DFT results

- Sn4InMg3Sr2 in P-4m2: r²SCAN real part of the dielectric function at 633 nm 10, imaginary part of the dielectric function at 633 nm 24
- InTa4GeC2 in P-6m2: r²SCAN real part of the dielectric function at 633 nm 3.1, imaginary part of the dielectric function at 633 nm 17
- Sc2TiRh3 in P4/mmm: r²SCAN real part of the dielectric function at 633 nm -1.4, imaginary part of the dielectric function at 633 nm 12
- Pt3Mo in I4/mmm: r²SCAN real part of the dielectric function at 633 nm 9.6, imaginary part of the dielectric function at 633 nm 52
- Sc2NiPd in P4/mmm: r²SCAN real part of the dielectric function at 633 nm -1.9, imaginary part of the dielectric function at 633 nm 8.1
- Sn2In8Zn in C2/m: r²SCAN real part of the dielectric function at 633 nm -39, imaginary part of the dielectric function at 633 nm 21
- Bi2La4SbSe in P2/m: r2SCAN+rVV10 real part of the dielectric function at 633 nm 9.2, imaginary part of the dielectric function at 633 nm 8.8
- Co3CrZr2 in R-3m: r²SCAN real part of the dielectric function at 633 nm -2.1, imaginary part of the dielectric function at 633 nm 31
- RhMoTa2 in P4/mmm: r²SCAN real part of the dielectric function at 633 nm 7.6, imaginary part of the dielectric function at 633 nm 32
- Sn2AlCa2 in C2/m: r²SCAN real part of the dielectric function at 633 nm 6.4, imaginary part of the dielectric function at 633 nm 20
- AgPd3K2 in R-3m: r²SCAN real part of the dielectric function at 633 nm -0.33, imaginary part of the dielectric function at 633 nm 15
- uranium(IV) oxysulfide in P4/nmm: r²SCAN real part of the dielectric function at 633 nm 8.5, imaginary part of the dielectric function at 633 nm 3.5
- Ti6Pd7Al16 in Fm-3m: r²SCAN real part of the dielectric function at 633 nm 2.7, imaginary part of the dielectric function at 633 nm 26
- Ni5Cr in P-62m: r²SCAN real part of the dielectric function at 633 nm -13, imaginary part of the dielectric function at 633 nm 26
- PtMg3Ba in Pm-3m: r²SCAN real part of the dielectric function at 633 nm 7.5, imaginary part of the dielectric function at 633 nm 15
- YLa4S5 in I4/m: r²SCAN real part of the dielectric function at 633 nm -3.5, imaginary part of the dielectric function at 633 nm 2.1
- CoFeMnSb in F-43m: r²SCAN real part of the dielectric function at 633 nm 18, imaginary part of the dielectric function at 633 nm 12
- Hf2GeSb3 in P-4m2: r²SCAN real part of the dielectric function at 633 nm 14, imaginary part of the dielectric function at 633 nm 23
- Au2PdMg8 in C2/m: r²SCAN real part of the dielectric function at 633 nm -17, imaginary part of the dielectric function at 633 nm 18
- NbPd2 in I4/mmm: r²SCAN real part of the dielectric function at 633 nm 14, imaginary part of the dielectric function at 633 nm 21
- SnGa3Pt12 in P4/mmm: r²SCAN real part of the dielectric function at 633 nm 9.1, imaginary part of the dielectric function at 633 nm 49
- Ca2Pd3AuSb4 in P-4m2: r²SCAN real part of the dielectric function at 633 nm -2.7, imaginary part of the dielectric function at 633 nm 7.4
- AuPdRb5O2 in P4/mmm: r2SCAN+rVV10 real part of the dielectric function at 633 nm 1.2, imaginary part of the dielectric function at 633 nm 3.1
- AgCu2Pt3 in P-3m1: r²SCAN real part of the dielectric function at 633 nm -11, imaginary part of the dielectric function at 633 nm 17
- Ag5Mg7Y in Imm2: r²SCAN real part of the dielectric function at 633 nm -13, imaginary part of the dielectric function at 633 nm 8.4
- Ga4Au7Ca3 in C2/m: r²SCAN real part of the dielectric function at 633 nm -10, imaginary part of the dielectric function at 633 nm 17
- Ba6Au5Bi in Immm: r²SCAN real part of the dielectric function at 633 nm -1.7, imaginary part of the dielectric function at 633 nm 11
- Sn2In3Sr2 in C2/m: r²SCAN real part of the dielectric function at 633 nm 2.2, imaginary part of the dielectric function at 633 nm 24
- Rh3NiY4 in Pmmm: r²SCAN real part of the dielectric function at 633 nm -4.5, imaginary part of the dielectric function at 633 nm 9.5
- TlK2As in Pbcm: r2SCAN+rVV10 real part of the dielectric function at 633 nm 9.5, imaginary part of the dielectric function at 633 nm 6.1
- Rh3Ir in I4/mmm: r²SCAN real part of the dielectric function at 633 nm -36, imaginary part of the dielectric function at 633 nm 37
- Zn5Ir2Ni in I4/mmm: r²SCAN real part of the dielectric function at 633 nm -8.6, imaginary part of the dielectric function at 633 nm 19